We ran DFT-PBEsol on Ga2AlNP2 [Imm2, no. 44] (-2% isotropic strain within the (001) plane) and found that its cell volume per atom is 16 A^3/atom. We ran evGW@r2SCAN on MgS [P63mc, no. 186] and found that its calculated minimum direct band gap is 5.842 eV. When Zr4Cd [I4/mmm, no. 139] is calculated with MACE-MPA-0 (machine-learned potential), the single-crystal elastic constant C44 is 50.33 GPa, the Poisson's ratio (Hill) is 0.349, the longitudinal acoustic velocity (polycrystalline average) is 4.212 km/s, the polycrystalline shear wave velocity is 2.027 km/s and the elastic Debye temperature θ_D is 239.4 K. When Ge2S3 [C2/m, no. 12] is calculated with rVV10 (remark: doubtful: it relaxed to a cell whose proportions differ from the given one's by over 8%), the single-crystal elastic constant C33 is 45.35 GPa, the single-crystal elastic constant C44 is 5.57 GPa and the Poisson's ratio (Hill) is 0.356. As measured, Ge2S3 (amorphous) has a Poisson's ratio of 0.244 (glass). When CsMgAs [P4/nmm, no. 129] is calculated with optB88-vdW, the m_e* is 0.40 mₑ. When Cd3Zn2Se2Te3 [R3m, no. 160] (+1.5% biaxial (0001) strain at constant perpendicular cell length) is calculated with PET-OMat-S (machine-learned potential) (remark: without LO-TO splitting), the top zone-centre optical mode is 199 1/cm. We ran SG4 on HfPS [P4/nmm] and found that its K_0 is 141 GPa. When Sc2ZrSe4 [Cmmm, no. 65] is calculated with PET-OMat-S (machine-learned potential), the G_H is 40.01 GPa, the Young's modulus (Voigt–Reuss–Hill average) is 99.46 GPa, the Poisson's ratio (Hill) is 0.243, the longitudinal acoustic velocity (polycrystalline average) is 4.767 km/s, the polycrystalline shear wave velocity is 2.778 km/s and the elastic Debye temperature θ_D is 323.8 K.